DFT results

formula	system	theory	remark	result
CH₃CHCH(ads) → CH₂CHCH(ads) + H(ads) on Si-terminated TaSi₂(101̄2)	-	optB88-vdW//rev-vdW-DF2	not checked against measurements	reaction energy (each species adsorbed separately) 0.12 eV
native oxide of tungsten, modeled as amorphous WO₃ with 4.1 OH per nm²	reaction O-H* + Ru(tmm)(CO)3 → O-Ru(CO)3(tmm·H)* (Ru(tmm)(CO)3 = tricarbonyl(trimethylenemethane)ruthenium) at a full inhibitor layer of (dimethylamino)trimethylsilane (bound by SiMe3(NMe2) + H* → SiC3H9* + C2H7N; 2.7 per nm²), less one molecule per cell,, 1.46 nm² cell	r2SCAN+rVV10	not checked against measurements; one patch of a glass that a learned potential made	reaction energy (from the separated reactants to the adsorbed products) 0.97 eV
CH₂OH* dissociation into HCHO* + H* on ScSi(010) (Sc/Si termination, c < a < b setting)	-	RPBE//rev-vdW-DF2	not checked against measurements	reaction energy (each species adsorbed separately) -0.74 eV
reaction Ru(dmbd)(CO)3* → Ru(dmbd)(CO)2* + CO* on Al-terminated RuAl(100)	dmbd: 2,3-dimethylbutadiene	RPBE//rev-vdW-DF2	this method puts whole depositions too far uphill	reaction energy (each species adsorbed separately) -1.13 eV
a-SiC:H (42 at.% H, Si₄₀C₄₄H₆₀)	reaction Si-H + NH3 → Si-NH2 + H2 of one molecule with one Si-H bond, at one 1.5 Å bond picked for a low product, with the attacked Si bonded to 1 H and 3 C, and the leaving H to 1 Si	rev-vdW-DF2 on r2SCAN+rVV10 geometries	the same calculation in r2SCAN+rVV10 missed its lab check on reaction energies; the glass is a bond-switching model	reaction energy (from the free gas and the empty glass, with the by-product removed to the gas, negative if favourable) -0.33 eV
the reaction BH2OC(CH3)(CHC(CH3)(O))* → BHOC(CH3)(CHC(CH3)(O))* + H* on Co(0001)	-	rev-vdW-DF2	not checked against measurements	reaction energy (each species adsorbed separately) -0.25 eV
bare W(110)	reaction MoO2Cl2 → MoO2Cl* + Cl* at a full inhibitor layer of aniline (bound by aniline → C6H6N* + ½ H2; 2.0 per nm²), 1.48 nm² cell	r2SCAN+rVV10	not checked against measurements	reaction energy (from the separated reactants to the adsorbed products) -5.07 eV
acac* + CH₃OH* → Hacac* + CH₃O* on Ru(101̄1)	Hacac: acetylacetone (enol), acac: acetylacetonate	r2SCAN+rVV10//rev-vdW-DF2	not checked against measurements	reaction energy (each species adsorbed separately) -0.05 eV
non-crystalline Al₂O₃ with 7.2 surface OH groups per square nanometer	reaction MoF6 → MoF5* + F* at a full inhibitor layer of bis(dimethylamino)dimethylsilane (bound by SiMe2(NMe2)2 + H* → SiC4H12N* + C2H7N; 1.8 per nm²), 1.11 nm² cell	r2SCAN+rVV10	not checked against measurements; in the adsorbed product the ligand only bridges to the surface; one patch of a glass that a learned potential made; other bonds change too; the slab has a lower form	reaction energy (from the separated reactants to the adsorbed products) -2.53 eV
the reaction AlHF* → AlF* + H* on Al-terminated γ-TiAl(110)	-	r2SCAN+rVV10//rev-vdW-DF2	this method puts whole depositions too far uphill; the slab's lower magnetic state isn't used	reaction energy (each species adsorbed separately) -0.43 eV
non-crystalline HfO₂ with 6.7 surface OH groups per square nanometer	reaction [C2H5S]* + HfCp(NMe2)3 → NMe2* + [C2H5S]Hf(C5H5)(NMe2)2 (HfCp(NMe2)3 = (cyclopentadienyl)tris(dimethylamido)hafnium) at a full inhibitor layer of ethanethiol (bound by EtSH + OH* → C2H5S* + H2O; 3.3 per nm²), 1.19 nm² cell	HSE06-D3(BJ)//r2SCAN+rVV10	not checked against measurements; one patch of a glass that a learned potential made	reaction energy (from the separated reactants to the adsorbed products) -0.68 eV
the reaction SiClN(CH3)2* → SiN(CH3)2* + Cl* on Si-terminated hexagonal MoSi2(10-11)	-	optB88-vdW//rev-vdW-DF2	not checked against measurements	reaction energy (each species adsorbed separately) -0.24 eV
otherwise clean Si(001)-2×1, with its top layer of Ge	reaction PH* → P* + H* (decomposition of an adsorbed fragment; the group's H moves to a surface Ge atom that is two bonds from its site) bridging the two atoms of one dimer (Ge and Ge), 2.36 nm² cell	rev-vdW-DF2//r2SCAN+rVV10	not checked against measurements	reaction energy 0.31 eV
*Si₂H₆ → *SiH₃SiH₂ + *H on Mo(110) predosed with fluorine to 10.7 atoms nm⁻²	1.12 nm² cell	rev-vdW-DF2	not checked against measurements; the layer rearranges into a higher form than its reference, and a lower one may exist; an adsorbed state may be short-lived; it may split as it lands; the layer has a lower arrangement that the search missed	reaction energy (each species adsorbed separately) -2.02 eV
fluorosilicate glass (SiOF) with 7% F (modelled as Si36F8O68)	reaction Si-O + H2O → Si-OH + H-O of one molecule with one Si-O bond, mean over 3 typical bonds	rev-vdW-DF2 on r2SCAN+rVV10 geometries	the same calculation in r2SCAN+rVV10 missed its lab check on reaction energies; the glass is a bond-switching model	reaction energy (from the free gas and the empty glass, negative if favourable) 0.39 eV
the reaction cyclo[C(CH)CCHCHCH]* → CHCCHCHCHC* on Si-terminated IrSi(011) (axes b < a < c)	-	r2SCAN+rVV10//rev-vdW-DF2	not checked against measurements	reaction energy (each species adsorbed separately) 0.87 eV
Cu(111) (clean surface)	reaction MoOCl4 → MoOCl3* + Cl*, 0.88 nm² cell	optB88-vdW//r2SCAN+rVV10	not checked against measurements	reaction energy (from the separated reactants to the adsorbed products) -2.28 eV
surface decomposition of CF₃C(O)CC(CF)O* to CC(O)CC(CF₃)O* + F* on the Al termination of θ-CuAl₂(001)	-	rev-vdW-DF2	not checked against measurements; the surface itself rearranges	reaction energy (each species adsorbed separately) -1.88 eV
decomposition of adsorbed cyclo[CH₂CH₂CHCHCH] to adsorbed cyclopentadiene and an adsorbed hydrogen atom on the Al/Ni-terminated (110) face of NiAl	-	optB88-vdW//rev-vdW-DF2	not checked against measurements	reaction energy (each species adsorbed separately) 0.17 eV
pristine TiN(100)	reaction InMe3 → C3H8In* + H* (by C-H scission, with the H going to the surface's N; InMe3 = trimethylindium), 1.16 nm² cell	RPBE//r2SCAN+rVV10	not checked against measurements	reaction energy (from the separated reactants to the adsorbed products) 1.50 eV
Si₃H₈(a) + Cl(a) → SiH₃SiH₂SiH₂(a) + HCl(a) on tetragonal WSi₂(112) (Si-terminated)	-	r2SCAN+rVV10//rev-vdW-DF2	not checked against measurements	reaction energy (each species adsorbed separately) 0.61 eV
the reaction SiCl* + H* → HCl* + Si* on Ni-terminated δ-Ni2Si(100) (axes b < a < c)	-	optB88-vdW//rev-vdW-DF2	not checked against measurements; the surface itself rearranges	reaction energy (each species adsorbed separately) 0.86 eV
reaction Ti(N(CH3)2)2* → Ti(N(CH3)2)* + N(CH3)2* on Si-terminated TiSi(210) (axes b < c < a)	-	optB88-vdW//rev-vdW-DF2	this method puts whole depositions too far uphill	reaction energy (each species adsorbed separately) 1.01 eV
(CH₃)₃CN* → CH₃C(CH₃)N* + CH₃* on the N-terminated ε-TaN(101̄1) surface	-	rev-vdW-DF2	not checked against measurements	reaction energy (each species adsorbed separately) -0.13 eV
surface reaction N(CH₃)₂_ads → CH₃NCH₂_ads + H_ads on Al₃Sc(111), Al/Sc termination	-	RPBE//rev-vdW-DF2	not checked against measurements	reaction energy (each species adsorbed separately) -0.24 eV
fragmentation of cyclo[CH(SiH₃)CHCHCHCH] into cyclopentadienyl and SiH₃ (all species adsorbed) on the (021) plane of C49-TiSi₂ (Si termination, axes ordered a < c < b)	-	optB88-vdW//rev-vdW-DF2	not checked against measurements	reaction energy (each species adsorbed separately) -0.13 eV
elementary step CC(CF₃)O* + * → CF₃CO* + C* on Ir(211)	-	RPBE//rev-vdW-DF2	not checked against measurements	reaction energy (each species adsorbed separately) -0.61 eV
the reaction Mo((CH3)3CNH)(NH3)* → Mo((CH3)3CNH2)(NH2)* on Mo/N-terminated β-Mo2N(001)	-	rev-vdW-DF2	this method puts whole depositions too far uphill	reaction energy (each species adsorbed separately) -0.10 eV
decomposition of surface-bound H₂ to 2 surface-bound hydrogen atoms on Rh(211) already carrying 15.0 H per nm²	1.07 nm² cell	r2SCAN+rVV10//rev-vdW-DF2	not checked against measurements; a pose with a barely broken bond is lower; an adsorbed state may be short-lived; only a state on top of the layer, and a chemisorbed one may have been missed; it may split as it lands; the slab's lower magnetic state isn't used	reaction energy (each species adsorbed separately) -0.91 eV
dissociation of AlH(N(CH₃)₃)* into Al(N(CH₃)₃)* and H* on Al/Co-terminated CoAl(110)	-	r2SCAN+rVV10//rev-vdW-DF2	this method puts whole depositions too far uphill; the slab's lower magnetic state isn't used	reaction energy (each species adsorbed separately) -0.23 eV
amorphous-phase Al₃O₃N	reaction Al-O + H2O → Al-OH + H-O of one molecule with one Al-O bond, at one 1.84 Å bond picked as typical, with the attacked Al bonded to 3 O and 1 N, and the leaving O to 3 Al at angles of 112° and 141° to the bond	r2SCAN+rVV10	this method missed its lab check on reaction energies; a learned potential made the glass; other bonds change too; the search is unsure in glasses with a metal; the molecule falls apart with no barrier	reaction energy (from the free gas and the empty glass, negative if favourable) 0.69 eV
amorphous-phase Al₂SiO₅	reaction Si-O + NH3 → Si-NH2 + H-O of one molecule with one Si-O bond, lowest found in a search over such bonds	r2SCAN on r2SCAN+rVV10 geometries	the same calculation in r2SCAN+rVV10 missed its lab check on reaction energies; a learned potential made the glass; the search is unsure in glasses with a metal	reaction energy (from the free gas and the empty glass, negative if favourable) -0.25 eV